First-principles data

La4Pt2Pd6Al7Ni in Amm2 (middle pair) was studied in DFT-PBEsol, where its density of states within about 0.4 eV of the Fermi energy equals 0.723 states/eV per atom and its E_int of the pair (< 0 for attraction) equals -0.050 eV.

Within DFT-PBEsol, a neutral Mg vacancy in MgNbPd6 in P4/mmm (32-atom cell) is found to have a density of states within about 0.4 eV of the Fermi energy of 0.684 states/eV per atom.